Simulation summary

At the MACE-MPA-0 (machine-learned potential) level, neutral antisite scandium on the platinum sublattice (ScPt) in CaScPt4 (space group F-43m, cubic) (24-atom cell, from the pure elements) shows a formation energy of -0.2 eV.
At the DFT-PBE level, ordered NiGa0.25Al0.75 (space group P4/mmm, tetragonal) shows a density of states within about 0.4 eV of the Fermi level of 0.428 states/eV per atom.
According to DFT-r2SCAN, a neutral Ga vacancy in CuPt-ordered AlGaAs2 (space group R3m) (28-atom cell, from the pure elements) (remark: doubtful: it includes the strain energy of another functional's geometry) has a formation energy of 4.3 eV.
At the HSE06@PBE level, ordered Ga0.8Al0.2P(100) (space group Imm2, orthorhombic) (7.8 Å film) shows a calculated smallest direct gap of 2.028 eV.
At the PBE+D3(BJ) level, a two-dimensional (2D) nanosheet of TiSnS3Se (space group Pm, monoclinic) (1 layer) shows a mean distance to the nearest neighbour of 2.490 Å, a height between the outermost atoms of 3.108 Å, a lattice constant a of 3.498 Å and a lattice constant b of 6.364 Å.
According to WC, InAl2AsSb2(11-20) (space group P3m1, trigonal) (6.6 Å film) has an electron affinity of 4.7 eV.
According to MACE-MPA-0 (machine-learned potential), a neutral missing indium atom (VIn) (next to 8 In and 4 La) in LiLaIn6 (space group P4/mmm, tetragonal) (32-atom cell, from the pure elements) has a formation energy of 0.9 eV.
According to DFT-r2SCAN, Pb3Sn2S5 (space group C2/m, monoclinic) (remark: doubtful: the gap is so narrow that the bands may be crossed or inverted) has a calculated band gap of 0.1 eV.